Computed values

Cu6 cluster adsorbed on Si(111) with 1 ML H (H to top Si atom ratio of 1:1), lowest form found, unreacted with the surface by HSE06+D3(BJ)//r2SCAN+rVV10 (remark: the same calculation in r2SCAN+rVV10 missed its lab check; a larger cell may hold a lower, longer shape; rests on an intact structure that is metastable against reacting with the surface) -> binding energy per atom against free atoms (positive if bound) 2.24 eV, energy to split into adsorbed clusters of 4 and 2 atoms 1.77 eV
a 5-atom Sb cluster on a free monolayer of MoS2, with one top S in 16 missing, lowest form found, unreacted with the surface by DFT-PBEsol (remark: the same calculation in r2SCAN+rVV10 missed its lab check) -> binding energy per atom against free atoms (positive if bound) 2.97 eV